- Ru on the Al sublattice at the Σ5 (310)[001] symmetric tilt GB of Cu3Au-type Al$_{3}$Sc, substituting on the most compressed Al site, one solute atom per 1.06 nm²: r²SCAN (remark: not checked against measurements) segregation energy relative to a substitutional site in bulk Al$_{3}$Sc (negative = favorable segregation) -0.52 eV